| Crystal | Symmetry | Case | Functional | Remark | Result |
|---|---|---|---|---|---|
| WO(C₆H₆) on W(110) | - | - | rev-vdW-DF2 | an adsorbate's ring lies on the surface, and has nearly left its metal | d(C–H) in the adsorbate 1.15 angstrom; d(W–O) in the adsorbate 1.89 angstrom |
| alpha-Al₂O₃ | - | N replacing O adjacent to Zn replacing Al, charge +1, spin 1/2, about C1 symmetry, nucleus: O with 3 Al at 1.83 to 1.94 Å and 1 Zn at 2.01 Å, 2.99 Å from the atom with the most spin | HSE | this charge is never the stable one | integrated p spin density inside the atomic PAW sphere 0.022 electrons |
| initially bare rutile GeO2(110), after replacing 5.6 O per nm² by 2 Cl each | - | removal of one surface atom as GeCl4(g), 1.07 nm² cell | RPBE//r²SCAN+rVV10 | not checked against measurements; a rebuilt layer, which a real surface needn't reach; an upper bound; sensitive to the slab's thickness | lowest removal energy found among the sites, with any ligands supplied by the surface -0.32 eV |
| amorphous-phase InGaZnO₄ | - | In atom (bonded to 5 O; to 6 O without the defect; 2.41 Å from the defect) at an O vacancy holding one H (charge -1; as H on metal; the missing O was bonded to 1 In, 2 Ga and 1 Zn; nearest metals Ga at 1.5 Å, Zn at 1.7 Å, In at 2.4 Å, Ga at 2.5 Å and Ga at 2.9 Å) | LAK on r²SCAN geometries | such values missed their lab check, which had only other elements; a learned potential made the glass; it may ionize in a larger cell; metals trap two of the electrons, and in HSE06 such forms are almost never as stable as charge +1 | ¹¹⁵In NQCC (C_Q) 261 MHz |
| reaction [Ce(C₆H₄O₂)(H₂O)₇]⁺ + C₆H₄O₂²⁻ ⇌ [Ce(C₆H₄O₂)₂(H₂O)₄]⁻ + 3 H₂O in aqueous solution | - | ligand, in any protonation state: catecholate | LC-ωPBE-D3(BJ)/SMD//B3LYP-D4 with no outer waters | the same calculation in ωB97M-V/SMD missed its lab check; the method's mean absolute error on like measurements is 10.4 log units | log K for binding at 25 °C 18.5 |
| CH₂CH₂OH adsorbed on the Rh(111) surface with 1.9 preadsorbed acetylacetonate ligands per nm² | - | 1.57 nm² cell, acac: acetylacetonate | rev-vdW-DF2 | - | d_min(C–Rh), adsorbate C to surface Rh 2.09 angstrom; d_min(O–Rh), adsorbate O to surface Rh 2.19 angstrom; d_max(C-H) within the adsorbate 1.11 angstrom; C–C bond length in the adsorbate 1.51 angstrom; d(C–O) in the adsorbate 1.45 angstrom; d(O–H) in the adsorbate 1.01 angstrom |
| baddeleyite-type HfO₂ | - | Mg replacing Hf adjacent to Ti replacing Hf, charge -1, spin 1/2, about C1 symmetry, nucleus: Mg with 6 O at 2.09 to 2.28 Å, part of the defect, 2.16 Å from the atom with the most spin | HSE | this charge is never the stable one | magnesium-25 quadrupole coupling constant eQV_zz/h -6.08 MHz; EFG asymmetry parameter η 0.59; site spin magnetisation (Voronoi-cell integration) -0.004 electrons; site-projected net spin of s character (PAW sphere) -0.001 electrons; integrated p spin density inside the atomic PAW sphere -0.001 electrons |
| ZB GaAs | - | vanadium replacing Ga, charge state 0, S = 1, approximately Td symmetry | HSE | - | total spin population on the As atoms -0.24 electrons; total spin population on the Ga atoms 0.05 electrons; total spin population on the V atoms 2.20 electrons |
| α-cristobalite SiO₂(101) surface with 4.9 single silanol groups per nm² | - | band of the O-H stretch of hydrogen-bonded OH bonded to Si (one mode per cell) at the reacting site before the step Zn-O-H* + Hf(NMe2)4 → Zn-O-Hf(NMe2)3* + HNMe2 (earlier: ZnMe2 binds at O-H and loses Me as CH4, then H2O replaces the grafted group's Me with OH, releasing CH4), lateral cell size 1.6 nm² | GGA-PBEsol | not checked against measurements; rough, from few k-points | IR intensity per cell summed over both in-plane directions 2000 km/mol |
| 2H-WS2 | P63/mmc | Mo on W's site next to interstitial H, 2H polytype, at the measured lattice, charge +1, atom: Mo with 6 S at 2.40 Å, part of the defect | PBEsol ΔSCF on r²SCAN geometries | such values missed their lab check, which had only other elements | ΔEB(Mo 3d) relative to Mo_W (q = 0) 0.41 eV |
| transition state 1 in the aqueous-phase Si–O scission of the SiO₂ model cluster Si(OH)₂F-OSi(OH)₃ by H₃PO₄ | - | 6 further explicit waters, etchant at 1 mol/L, associative path; at this point: Si-O forms | ωB97M-V/SMD//B3LYP-D4 | - | Si-O WBO (bond to leaving group) 0.72; IAO charge on the central Si atom 1.96 e; leaving-oxygen IAO charge -1.02 e; Wiberg bond order (WBO) of the forming silicon–oxygen bond 0.21 |
| O₂ interstitial in amorphous Ga-Zn oxide with a cation ratio of Ga:Zn = 2:1 | - | charge -2, as a peroxide ion, with O bonded to Ga at 1.92 Å, Zn at 2.03 Å, and O bonded to Ga at 1.90 Å | r²SCAN | a learned potential made the glass | d_O–O 1.474 angstrom; highest defect-mode frequency in the harmonic, fixed-host approximation 883 1/cm; mean atoms-in-molecules (AIM) charge of that oxygen -0.71 e |
| N vacancy with 2 H atoms added near the interface between Si₃N₄ and the polar faces of GaN | - | depth 1.4 Å in a-Si₃N₄ from interface 2 with the N face (0001̄) of GaN | HSE | one site in one model; the passivant doesn't stay bonded at the defect; this method missed its lab check | A_iso(29Si) of the atom with the highest spin population, q = +2 -694.7 MHz |
| BCl₃ adsorbate on non-crystalline Ta₂O₅ with an areal density of 4.7 OH groups per nm² | - | intact molecule, surface coverage 0.79 nm^-2 | ωB97M-V//r²SCAN+rVV10 | not checked against measurements; one small patch, and a learned potential made the glass; the surface is metastable, as it has a lower form | adsorption energy (negative if bound) -1.66 eV |
| ZnO(0001) (wurtzite, hydroxylated, 5.6 bridging OH/nm²) | - | N atom (in H8NSi3; bonded to 3 Si, and to Zn of the surface) of reacted trisilylamine (split into H8NSi3 (on O and Zn) and H (on Zn)), surface concentration Γ = 0.92 nm⁻² | r²SCAN on r²SCAN+rVV10 geometries | the slab has an unscreened polarization field; other products may be lower | Bader effective charge of nitrogen in the ground state -2.25 e; q_Bader(N) with the core hole (hole charge included) -1.73 e; adsorbate Bader electron gain in the core-hole state (overstates charge transfer) 0.29 |
| indium gallium oxide (amorphous, 1 In per 2 Ga) | - | O atom (bonded to 3 Ga; 2.71 Å from the defect) at interstitial H (charge +1; as a hydroxyl; nearest metals Ga at 2.4 Å, Ga at 2.5 Å, In at 2.6 Å, Ga at 2.9 Å and In at 3.3 Å) | LAK on r²SCAN geometries | such values missed their lab check; a learned potential made the glass; includes a lasting rearrangement of the glass | nuclear quadrupole coupling constant C_Q of ¹⁷O 4.75 MHz |